Simulation summary

NaAg4I5 in I4/mmm by GFN1-xTB (tight binding) -> lowest optical phonon at the zone centre (negative if imaginary) 19.95 cm⁻¹
SnGe4C in P3m1 by r2SCAN -> lowest optical phonon at the zone centre (negative if imaginary) 49.43 cm⁻¹
brookite TiO2 in Pbca, -1.6% uniaxial strain along [001] by PBEsol -> lowest optical phonon at the zone centre (negative if imaginary) 120.6 cm⁻¹, mean electronic relative permittivity 7.106, long-wavelength refractive index (mean over directions) 2.666; vs measured: unstrained TiO2 (brookite, Pbca): refractive index 2.7; unstrained TiO2 (rutile, P42/mnm): electronic permittivity 7.37 (weighted mean over directions)
AgHg2Cu3 in P-3m1 by HSE06 -> lowest optical phonon at the zone centre (negative if imaginary) 52.90 cm⁻¹
KBeP in P-6m2 by PBEsol -> lowest optical phonon at the zone centre (negative if imaginary) 129.1 cm⁻¹
WC-type niobium nitride, under +2.4% shear between [11-20] and [0001] by PBEsol -> lowest optical phonon at the zone centre (negative if imaginary) 503.1 cm⁻¹
RhPSe in P2_13 by HSEsol+SOC -> lowest optical phonon at the zone centre (negative if imaginary) 151.4 cm⁻¹
NaLi2ScP2 in P-3m1 by r2SCAN -> lowest optical phonon at the zone centre (negative if imaginary) 102.0 cm⁻¹, mean electronic relative permittivity 10.24, long-wavelength refractive index (mean over directions) 3.199
Zn2SnSiAs4 in I-42m, biaxially strained by -1.6% in the (001) plane by r2SCAN -> lowest optical phonon at the zone centre (negative if imaginary) 70.27 cm⁻¹
Na4AuI2Cl in P2/m by PBEsol -> lowest optical phonon at the zone centre (negative if imaginary) 24.57 cm⁻¹, mean electronic relative permittivity 3.907, long-wavelength refractive index (mean over directions) 1.976
In3GaSbAs3 in Amm2, biaxially strained by +1.2% in the (100) plane by r2SCAN -> lowest optical phonon at the zone centre (negative if imaginary) 44.48 cm⁻¹
LaSc2LuO6 in P3m1, constrained to the LaY2LuO6 lattice by r2SCAN+D3(BJ) -> lowest optical phonon at the zone centre (negative if imaginary) 51.08 cm⁻¹, mean electronic relative permittivity 4.503, long-wavelength refractive index (mean over directions) 2.122, birefringence (extraordinary less ordinary index) -0.038
TiRhNi2 in I4/mmm by PBEsol -> lowest optical phonon at the zone centre (negative if imaginary) 172.6 cm⁻¹
MgCd2S3 in P-3m1 by r2SCAN -> lowest optical phonon at the zone centre (negative if imaginary) 78.41 cm⁻¹, mean lattice thermal conductivity at 300 K 2.214 W/(m K), lattice thermal conductivity across the c axis at 300 K 2.275 W/(m K), lattice thermal conductivity along the c axis at 300 K 2.092 W/(m K), mean lattice thermal conductivity at 300 K with a single isotope of each element 2.225 W/(m K)
TiTaCo2Si2 in Amm2, biaxially strained by -2.4% in the (010) plane by r2SCAN -> lowest optical phonon at the zone centre (negative if imaginary) 100.6 cm⁻¹
ScBiSe3 in P2_1/m by PET-OMAD-S+D3(BJ) (machine-learned potential) -> lowest optical phonon at the zone centre (negative if imaginary) 39.59 cm⁻¹
Ti2Te in P63/mmc by PBEsol -> lowest optical phonon at the zone centre (negative if imaginary) 74.77 cm⁻¹
YNiBi in P6_3/mmc by HSE06 -> lowest optical phonon at the zone centre (negative if imaginary) -86.79 cm⁻¹
Y6WO12 in R-3 by PET-MAD-S 1.6 (machine-learned potential) -> lowest optical phonon at the zone centre (negative if imaginary) 111.9 cm⁻¹
Ni6Ga4AlSn in I4/mmm by MACE-MPA-0 (machine-learned potential) -> lowest optical phonon at the zone centre (negative if imaginary) 63.22 cm⁻¹
RbCdP in P6_3/mmc by HSE06 -> lowest optical phonon at the zone centre (negative if imaginary) 46.20 cm⁻¹
thallium hexafluoroarsenate (TlAsF6) in R-3 by PBEsol -> lowest optical phonon at the zone centre (negative if imaginary) 33.64 cm⁻¹, mean electronic relative permittivity 2.424, long-wavelength refractive index (mean over directions) 1.557, birefringence (extraordinary less ordinary index) 0.031
Pb5Au2O8 in I4/mmm by MACE-MPA-0 (machine-learned potential) -> lowest optical phonon at the zone centre (negative if imaginary) -28.98 cm⁻¹
LaAuSe2 in Pnnm, -3% biaxial strain in the (010) plane by PET-OMat-S+D3(BJ) (machine-learned potential) -> lowest optical phonon at the zone centre (negative if imaginary) -29.25 cm⁻¹
Rb2Ba2BiSb in P-4m2, constrained to the K2Ba2BiSb lattice by PET-MAD-S 1.6 (machine-learned potential) -> lowest optical phonon at the zone centre (negative if imaginary) 26.95 cm⁻¹
Heusler MnFe2Ga by PET-OMat-S (machine-learned potential) (remark: not the ground state) -> lowest optical phonon at the zone centre (negative if imaginary) 208.9 cm⁻¹
TaRu2Si in P4/mmm by PET-OMAD-S (machine-learned potential) -> lowest optical phonon at the zone centre (negative if imaginary) 127.2 cm⁻¹
Zr2AgCu in P4mm by PET-MAD-S 1.6 (machine-learned potential) -> lowest optical phonon at the zone centre (negative if imaginary) 123.6 cm⁻¹
LiNbRhGa in F-43m by PBEsol -> lowest optical phonon at the zone centre (negative if imaginary) 192.2 cm⁻¹, mean lattice thermal conductivity at 300 K 26.32 W/(m K), mean lattice thermal conductivity at 300 K with a single isotope of each element 27.39 W/(m K), birefringence (extraordinary less ordinary index) 0.000
Na2SrSnCl6 in R3 by PBEsol -> lowest optical phonon at the zone centre (negative if imaginary) 64.39 cm⁻¹, mean electronic relative permittivity 3.165, long-wavelength refractive index (mean over directions) 1.779, birefringence (extraordinary less ordinary index) -0.013
Mg2YPd2 in I4/mmm, on the lattice of Mg2YNi2 by PBEsol -> lowest optical phonon at the zone centre (negative if imaginary) 104.7 cm⁻¹
CdZn3S3Se in R3m, constrained to the MgZn3S3Se lattice by PBEsol -> lowest optical phonon at the zone centre (negative if imaginary) 38.97 cm⁻¹